{"formula": "tetragonal Ca2YMg3", "sg": "P4/mmm", "xc": "r2SCAN", "ratio of absorption cross-section to particle volume for a small sphere suspended in water at wavelengths of 400 to 700 nm [μm²/μm³]": 28, "ratio of absorption cross-section to particle volume for a small sphere suspended in water at wavelengths of 700 to 1350 nm [μm²/μm³]": 8.1}